Computed values

1. tetragonal Al11Hf5 [P4mm]: r2SCAN unscreened plasma energy of free electrons 3.58 eV, least unscreened plasma energy over polarisations 1.96 eV, lowest plasmon 16.71 eV, sunlight absorbed by an opaque piece 41 %, daylight through a 10 nm film 18 %, width of hyperbolic range 0.00 eV
2. tetragonal Bi3Sr4Ba2F2 [I4/mmm]: r2SCAN+rVV10 states at Fermi level with spin-orbit coupling 0.46 per eV per atom
3. hexagonal zirconium trichloride (ZrCl3) [P6_3/mcm]: r2SCAN+rVV10 daylight through a 10 nm film 98 %, width of hyperbolic range 2.06 eV, mean interband ε2 from 800 to 2500 nm 0.18
4. triclinic tartaric acid (C4H6O6) [P-1]: r2SCAN+rVV10 computed band gap 4.47 eV
5. monoclinic EuPSe3 [P2_1/c]: r2SCAN+rVV10 electron effective mass 1.10 electron masses
6. LaAgAl [C2/m]: r2SCAN colour CIELAB (L*) 80, colour CIELAB (a*) -3, colour CIELAB (b*) 4, colour CIELAB (C*) 5
7. orthorhombic Au6Mg5Ge [Cmmm]: r2SCAN mean Bader basin volume (Mg) 5.7 Å³, mean Bader basin volume (Au) 27.5 Å³, mean Bader basin volume (Ge) 17.2 Å³
8. orthorhombic La5Ge4 [Pnma]: r2SCAN elastic constant (C11) 109 GPa, elastic constant (C12) 27.4 GPa, elastic constant (C13) 33.7 GPa, elastic constant (C22) 103 GPa, elastic constant (C23) 32.0 GPa, elastic constant (C33) 109 GPa
9. orthorhombic Pt4RhY [Cmmm]: r2SCAN mean Bader basin volume (Y) 14.9 Å³, mean Bader basin volume (Pt) 18.7 Å³, mean Bader basin volume (Rh) 16.5 Å³
10. tetragonal CrWAsO [P4/nmm]: r2SCAN log moment slope with log volume 0.55, hydrostatic bulk modulus 106 GPa
11. triclinic C24H24N10O8Zn [P-1]: r2SCAN+rVV10 energy above hull 366 meV/atom, cohesive energy 4.81 eV/atom, density 1.69 g/cm³
12. rhombohedral LaHBrF [R-3m]: r2SCAN+rVV10 shifted to the HSE06 gap refractive index at long wavelengths 1.91, electronic permittivity 3.65, refractive index at 589 nm 1.95, birefringence at long wavelengths 0.087, birefringence at 589 nm 0.095, Abbe number 34